| compound | symmetry | theory | remark | result |
|---|---|---|---|---|
| magnesium hydroxide fluoride | Pnma | r2SCAN meta-GGA | or more | hole effective mass in the heaviest direction 50 m_0 |
| Ca3Nb4O12F2 | R-3m | a calculation of effective masses (r2SCAN on HSE06's structure, without spin-orbit coupling) | or more | hole effective mass in the heaviest direction 50 m_0 |
| AgInSe3Zn | Cm | r2SCAN+rVV10 | - | hole effective mass in the heaviest direction 22.91 m_0; VB1–VB2 splitting at the VBM 1.45 eV; minimum VB1–VB2 splitting over states near the VBM 0.37 eV; magnitude of the exchange splitting of the valence band edge 0.00 eV |
| Cd5SeTe4 | P3m1 | r2SCAN+rVV10 | or more | hole effective mass in the heaviest direction 50 m_0 |
| Ga2Se5 | C2/c | r2SCAN meta-GGA | or more | hole effective mass in the heaviest direction 50 m_0 |